When Zn(C2H5)(ads) on Cu(111) is calculated with rev-vdW-DF2, the nearest surface Cu distance from adsorbate Zn is 2.51 Å, the Zn–C bond distance in the adsorbate is 1.98 Å, the C–H bond distance in the adsorbate is 1.10 Å and the internal C-C bond length of the adsorbate is 1.53 Å.